When the SiH2(GeH3)-GeH3 + HO2⁻ reaction in aqueous solution (Si–Ge bond oxidation, SiGe cluster model) (no additional explicit water molecules, 1 M etchant, stepwise oxidation) is calculated with PBE0-D3(BJ)/SMD//B3LYP-D4 (remark: this method missed its lab check; no saddle was found, so a constrained structure stands in for it; with so few waters the separated reactants lie too high, so the etchant seems too reactive), the Gibbs energy of the first transition state relative to the separated reactants (Si-O forms, 25 °C) is 30.7 kJ/mol.

We ran ωB97M-V/SMD//B3LYP-D4 on the cleavage of the Si–Si bond in the Si cluster model Si(SiH3)F2-SiH3 by aqueous F⁻ (etchant 1 mol dm⁻³, 1 additional explicit solvent water, associative mechanism) (remark: this method missed its lab check; no saddle was found, so a constrained structure stands in for it; in ωB97M-V/SMD it lies below a neighboring minimum, so is no barrier from that side; with so few waters the separated reactants lie too high, so the etchant seems too reactive) and found that its Gibbs energy of the first transition state relative to the separated reactants (Si-F forms, 25 °C) is 25.6 kJ/mol and its Gibbs energy of the second transition state relative to the separated reactants (Si-Si breaks, 25 °C) is 0.6 kJ/mol.

When the aqueous oxidation of the Si-As bond of SiF3-AsH2 (a cluster model of arsenic-doped silicon) by HO2⁻ (stepwise oxidative pathway, 1 M etchant, 3 added explicit waters) is calculated with PBE0-D3(BJ)/SMD//B3LYP-D4 (remark: this method missed its lab check; no saddle was found, so a constrained structure stands in for it; in ωB97M-V/SMD it lies below a neighboring minimum, so is no barrier from that side), the Gibbs energy of the first transition state relative to the separated reactants (Si-O forms, 25 °C) is 25.4 kJ/mol.

When Si-H scission by F⁻ (aq., Si(SiH3)3-H cluster for Si) (no further explicit waters, etchant at 1 mol/L, associative path) is calculated with r2SCAN-D4/SMD//B3LYP-D4 (remark: this method missed its lab check; the vibrations don't confirm a saddle; with so few waters the separated reactants lie too high, so the etchant seems too reactive), the Gibbs energy of the first transition state relative to the separated reactants (Si-F forms, 25 °C) is 4.1 kJ/mol.

When aqueous-phase hydrolysis of the Si–O linkage in Si(CH3)2(OH)-OSi(OH)3, a cluster mimicking a low-dielectric-constant organosilicate, with the assistance of NH3 (extra explicit waters: 3, etchant: 1 M, mechanism: associative) is calculated with PBE0-D3(BJ)/SMD//B3LYP-D4 (remark: this method missed its lab check; in ωB97M-V/SMD it lies below a neighboring minimum, so is no barrier from that side), the Gibbs energy of the first transition state relative to the separated reactants (Si-O forms and H transfer, 25 °C) is 62.6 kJ/mol.

When the aqueous cleavage of the Si-O bond of Si(OH)3-OTi(OH)3 (a cluster model of a silicate of Ti) by OH⁻ (3 further explicit waters, etchant at 1 mol/L, associative path) is calculated with PBE0-D3(BJ)/SMD//B3LYP-D4 (remark: this method missed its lab check; includes the metal's uptake of water; the metal may hold too few waters; forms with a further bridge, which can be much lower, were left out), the Gibbs energy of the first transition state relative to the separated reactants (Si-O forms and H transfer, 25 °C) is 11.1 kJ/mol.

We ran PBE0-D3(BJ)/SMD//B3LYP-D4 on the aqueous oxidation of the Si-Si bond of Si(OH)-Si at a corner of a ten-atom cage cut from silicon and capped with H, as on a (111) face (a cluster model of silicon) by H2O2 with F⁻ (3 further explicit waters, etchant at 1 mol/L, its parts already together, multistep oxidation) (remark: this method missed its lab check; in ωB97M-V/SMD it lies below a neighboring minimum, so is no barrier from that side) and found that its Gibbs energy of the first transition state relative to the separated reactants (Si-O forms and H transfer, 25 °C) is 60.1 kJ/mol.

When the aqueous oxidation of the Si-P bond of SiH2(OH)-PH2 (a cluster model of phosphorus-doped silicon) by peracetic acid with HF (1 mol dm⁻³ preassociated etchant, 3 further water molecules treated explicitly, oxidation in more than one elementary step) is calculated with ωB97M-V/C-PCM//B3LYP-D4 (remark: this method missed its lab check; in ωB97M-V/SMD it lies below a neighboring minimum, so is no barrier from that side), the Gibbs energy of the first transition state relative to the separated reactants (Si-O forms and H transfer, 25 °C) is 60.7 kJ/mol.

We ran LC-ωPBE-D3(BJ)/SMD//B3LYP-D4 on the aqueous oxidation of the Ge-Si bond of GeH(SiH3)2-SiH3 (a cluster model of SiGe) by H2O2 with HF (3 further explicit waters, etchant at 1 mol/L, its parts already together, multistep oxidation) (remark: this method missed its lab check; no saddle was found, so a constrained structure stands in for it) and found that its Gibbs energy of the first transition state relative to the separated reactants (Si-O forms and H transfer, 25 °C) is 116.7 kJ/mol.

We ran r2SCAN-D4/SMD//B3LYP-D4 on the OH⁻/N(CH3)4⁺ etching of the Ge-H bond of the GeH2(GeH3)-H cluster (model for Ge) in water (3 additional explicit water molecules, 1 M preassociated etchant, direct pathway without adduct formation) (remark: this method missed its lab check; no saddle was found, so a constrained structure stands in for it) and found that its Gibbs energy of the first transition state relative to the separated reactants (Ge-O forms and Ge-H breaks, 25 °C) is 117.2 kJ/mol.

We ran ωB97M-V/SMD//B3LYP-D4 on the aqueous cleavage of the Si-N bond of SiF3-N(SiH3)2 (a cluster model of silicon nitride) by water (6 further explicit waters, in pure water, associative path) (remark: this method missed its lab check; the vibrations don't confirm a saddle) and found that its Gibbs energy of the first transition state relative to the separated reactants (Si-O forms, 25 °C) is 33.4 kJ/mol.

When the SiF3-Si(SiH3)(GeH3)2/OH⁻ etch reaction (SiGe cluster model, Si-Si bond breaking, aqueous) (extra explicit waters: 3, etchant: 1 M, mechanism: associative) is calculated with ωB97M-V/C-PCM//B3LYP-D4 (remark: this method missed its lab check; no saddle was found, so a constrained structure stands in for it), the Gibbs energy of the first transition state relative to the separated reactants (Si-O forms and H transfer, 25 °C) is 44.5 kJ/mol.

When the aqueous cleavage of the Ge-Si bond of Ge(SiH3)(OH)F-SiH3 (a cluster model of SiGe) by F⁻ (3 further explicit waters, etchant at 1 mol/L, associative path) is calculated with ωB97M-V/SMD//B3LYP-D4 (remark: this method missed its lab check; no saddle was found, so a constrained structure stands in for it), the Gibbs energy of the first transition state relative to the separated reactants (Ge-F forms, 25 °C) is 39.9 kJ/mol.

We ran ωB97M-V/C-PCM//B3LYP-D4 on the aqueous oxidation of the Si-Sb bond of Si(OH)3-SbH2 (a cluster model of antimony-doped silicon) by H2O2 (stepwise oxidative pathway, 1 M etchant, 3 added explicit waters) (remark: this method missed its lab check; in ωB97M-V/SMD it lies below a neighboring minimum, so is no barrier from that side) and found that its Gibbs energy of the first transition state relative to the separated reactants (Si-O forms and H transfer, 25 °C) is 72.9 kJ/mol.

We ran ωB97M-V/C-PCM//B3LYP-D4 on NH4⁺-assisted cleavage by F⁻ of the Si–Ge bond in a Si(GeH3)2(OH)-GeH3 cluster representing SiGe in water (associative reaction path, 1 M etchant as a preformed complex, 3 added explicit waters) (remark: this method missed its lab check; the vibrations don't confirm a saddle) and found that its Gibbs energy of the first transition state relative to the separated reactants (Si-F forms, 25 °C) is 46.3 kJ/mol.

We ran LC-ωPBE-D3(BJ)/SMD//B3LYP-D4 on Sn–O scission in SnO2 by NH2OH(aq) (attacking atom: O, cluster model: Sn(OH)3-OSn(OH)3) (3 additional explicit water molecules, 1 M etchant, pathway in which the metal first binds the incoming group) (remark: this method missed its lab check; includes the metal's uptake of water; the metal may hold too few waters; forms with a further bridge, which can be much lower, were left out) and found that its Gibbs energy of the first transition state relative to the separated reactants (Sn-O forms and H transfer, 25 °C) is -77.3 kJ/mol, its Gibbs energy of the intermediate relative to the separated reactants (with the bond whole and a new group other than water on the metal, 25 °C) is -104.1 kJ/mol, its Gibbs energy of the second transition state relative to the separated reactants (Sn-O breaks, 25 °C) is -65.6 kJ/mol and its Gibbs energy of the product complex relative to the separated reactants (25 °C) is -66.2 kJ/mol.